First-principles data

Task: estimate the PET-OMat-S (machine-learned potential) result for a Pd7ZrAs2(100) slab (No. 139) (4.0 Å film).
Answer: specific surface energy 1.19 J m-2

Q: What does PBEsol+DMFT give for a CrSc2F8(110) slab (No. 12) (10.2 Å film)?
A: The maximum dynamically screened moment of a d shell in the paramagnetic state is 3.925 μ_B and the largest instantaneous d-shell moment m_inst is 3.953 μ_B.

Task: estimate the DFT-PBEsol result for a tetragonal silver gallium sulfide(110) slab (12.0 Å film).
Answer: specific surface energy 0.42 J m-2

Task: estimate the PET-OMat-S (machine-learned potential) result for the (001) surface of Zr2MoSi6 (C222) (13.4 Å film).
Answer: specific surface energy 1.35 J m-2

Q: What does HSE06+D3 give for an atomically thin sheet of SbAsTe3 (No. 12) (2 layers)?
A: The calculated lowest direct bandgap is 0.718 eV.

Task: estimate the DFT-PBEsol result for a neutral vacancy on the arsenic sublattice (VAs) (site 3 of 6) in Ga5BAs6 (No. 8) (72-atom cell, from the pure elements) (remark: doubtful).
Answer: energy of formation 2.54 eV

Q: What does BEEF-vdW give for Pt substituting for Al in Nb2AlC MAX phase (P63/mmc) (1 in 8)?
A: The density of states N(E) averaged over approximately E_F ± 0.4 eV is 0.431 states/eV per atom.

Q: What does DFT (LDA) give for Cd3Zn2SeTe4 (R3m)?
A: The calculated bandgap energy is 0.25 eV.

Task: estimate the r²SCAN+D3(BJ)-ATM result for P substituting for O (5-fold site) in Ba2LaNbO6 (C2/m) (1 in 24) (remark: doubtful: it includes the strain energy of another functional's geometry).
Answer: substitution energy 6.77 eV

Task: estimate the HISS result for an atomically thin sheet of Nb2Sn2PtS10 (No. 8) (2 layers).
Answer: calculated lowest direct bandgap 0.506 eV

In experiments on bulk Au4Al (P213), the band gap is 0 eV (a metal, no gap).
Task: estimate the DFT-PBEsol result for the (010) surface of Au4Al (Cmmm) (19.5 Å film).
Answer: calculated bandgap energy 0.00 eV

Q: What does PET-MAD-S 1.6 (machine-learned potential) give for a neutral Pt vacancy (next to 3 Al, 4 Pt, 3 Sc and 1 Y) in YScPt4Al2 (P-6m2) (32-atom cell, from the pure elements)?
A: The energy of formation is 2.30 eV.